First-principles data

## AlSc3Ru2 (space group P4/mmm, No. 123), at the lattice parameters of MgSc3Ru2
r2SCAN results
average nearest-neighbor distance ⟨dNN⟩: 2.834 Å
average Al-site bond length (12 nearest neighbors): 3.191 Å

## ordered In0.25Ga0.5Al0.25As (space group Cm, No. 8), at the lattice parameters of InGa2AlP4
r2SCAN results
average nearest-neighbor distance ⟨dNN⟩: 2.384 Å
average As-site bond length (4 nearest neighbors): 2.414 Å

## rubidium pertechnetate (space group I4_1/a, No. 88), at the lattice parameters of KTcO4
PBEsol results
average nearest-neighbor distance ⟨dNN⟩: 1.890 Å
average Rb-site bond length (8 nearest neighbors): 2.817 Å

## Cd4Pd2GaAl (space group P-6m2), on the lattice of Mg4Pd2GaAl
r2SCAN results
average nearest-neighbor distance ⟨dNN⟩: 2.685 Å
average Cd-site bond length (11 nearest neighbors): 2.912 Å